First-principles data

Crystal, Symmetry, System, Functional, Remark, Surface energy γ [J m⁻²]
Cu7AuIn8Te16, I-4, (101) surface, r²SCAN, may be polar, 0.40
WCr₇Sr₈O₃₂, "P1, no. 1", "(111) surface plane, non-spin-polarized", r²SCAN, -, 0.36
Li₂BF₅, "C2/c, no. 15", (021) surface plane, r²SCAN, perhaps lowered by a distortion, 0.19
PdTl, P63/mmc, (21-30) surface, r²SCAN, -, 0.70
MoNb₂Ti₃, "P2₁/m, no. 11", (211) surface plane, r²SCAN, -, 2.19
NbIn₇Hg₁₆Ag₈Se₃₂, "P1, no. 1", (001) surface plane, r²SCAN+rVV10, perhaps lowered by a distortion, 0.40
ZnTi₂N MAX phase, -, (101̄1) surface plane, r²SCAN+rVV10, -, 2.25
Zn₁₂CdMg₃S₁₆, "I4̄3m, no. 217", (110) surface plane, r²SCAN, -, 0.55